Computed values

KMg4As3 (P4/mmm)
functional: r²SCAN+rVV10
crystallographic density D<sub>x</sub>: 2.99 g/cc
decomposition energy (negative if stable): 29 meV atom⁻¹
E<sub>coh</sub>: 2.95 eV per atom

Li<sub>7</sub>ONS (I4mm)
functional: r²SCAN+rVV10
crystallographic density D<sub>x</sub>: 1.83 g/cc
decomposition energy (negative if stable): 65 meV atom⁻¹
E<sub>coh</sub>: 3.38 eV per atom

double perovskite Cs2NaBiF6
functional: r²SCAN+rVV10
crystallographic density D<sub>x</sub>: 5.43 g/cc
decomposition energy (negative if stable): -19 meV atom⁻¹
E<sub>coh</sub>: 3.97 eV per atom

NdThAs<sub>2</sub>S<sub>2</sub> (P4mm)
functional: GGA-PBE
crystallographic density D<sub>x</sub>: 7.22 g/cc
decomposition energy (negative if stable): -28 meV atom⁻¹
density of states at the Fermi level: 0.26 per eV per atom

Ni<sub>6</sub>Al<sub>3</sub>Si (R3m)
functional: r²SCAN
crystallographic density D<sub>x</sub>: 6.83 g/cc
decomposition energy (negative if stable): 57 meV atom⁻¹
E<sub>coh</sub>: 4.87 eV per atom
density of states at the Fermi level: 0.50 per eV per atom

Cs<sub>4</sub>NiAg<sub>2</sub>O<sub>2</sub> (I4/mmm)
functional: GGA-PBE
crystallographic density D<sub>x</sub>: 3.97 g/cc
decomposition energy (negative if stable): 86 meV atom⁻¹
E<sub>coh</sub>: 2.68 eV per atom

Na<sub>3</sub>ScI<sub>6</sub> (P-31c)
functional: r²SCAN+rVV10
crystallographic density D<sub>x</sub>: 3.96 g/cc
decomposition energy (negative if stable): 27 meV atom⁻¹
E<sub>coh</sub>: 3.06 eV per atom

BaCaTiO<sub>4</sub> (C2/m)
functional: GGA-PBE
crystallographic density D<sub>x</sub>: 4.23 g/cc
E<sub>coh</sub>: 6.06 eV per atom

Fe2WO6 (Pbcn)
functional: r²SCAN+U
crystallographic density D<sub>x</sub>: 6.82 g/cc
decomposition energy (negative if stable): 10 meV atom⁻¹

TlBaSe<sub>2</sub> (I-42m)
functional: r²SCAN+rVV10
crystallographic density D<sub>x</sub>: 6.94 g/cc
decomposition energy (negative if stable): 24 meV atom⁻¹
E<sub>coh</sub>: 3.85 eV per atom

VOBr (Pmmn)
functional: r²SCAN+U
crystallographic density D<sub>x</sub>: 4.32 g/cc
decomposition energy (negative if stable): -10 meV atom⁻¹
measured: density = 4.53 g/cm³ (X-ray density)

ThTiGeO<sub>6</sub> (Cm)
functional: r²SCAN
crystallographic density D<sub>x</sub>: 6.53 g/cc
decomposition energy (negative if stable): 40 meV atom⁻¹
E<sub>coh</sub>: 6.56 eV per atom